| compound | space group | system | experimental value | theory | remark | average electron effective mass [mₑ] |
|---|---|---|---|---|---|---|
| Sr2HfTiO6 | Pmm2 | +3% biaxial strain in the (001) plane, other dimensions held | - | r2SCAN | - | 1.63 |
| Be1 Mg1 O2 | P3m1 | - | - | mBJ | - | 0.68 |
| ordered Ge0.2Si0.8C | P3m1 | using the SnSi4C5 cell parameters | - | GFN1-xTB (tight binding) | - | 0.54 |
| ordered Sn0.5Si0.5O2 | P21/c | +2.4% equibiaxial strain in (001), other strain components zero | - | GLLB-SC | - | 0.33 |
| fluorite TiO2 | - | - | TiO2 (anatase, I41/amd): electron mass = 1 m_e (smallest effective mass, slightly oxygen-deficient) | r2SCAN | - | 0.83 |
| alpha-GeS | - | +2.4% equibiaxial strain in (100) | - | revPBE | - | 0.31 |
| Al1 Ga2 N3 | Imm2 | +2% strain applied along the [010] axis | - | PBEsol | - | 0.21 |
| Al2 O6 Pb1 Ti1 | I-42m | - | - | PBEsol | - | 1.40 |
| CdZn3SSe3 | R3m | - | - | PBEsol | - | 0.10 |
| Ba1 O2 S1 Ti1 | Pm | -2.4% [010] uniaxial strain, lateral dimensions fixed | - | PBEsol | doubtful | 1.05 |
| SnSi4C5 | R3m | +1% biaxial strain in the (0001) plane, other dimensions held | - | PBE | - | 0.38 |
| K2CaC2O6 | R-3m | -3% biaxial strain in the (0001) plane | - | LDA | - | 0.83 |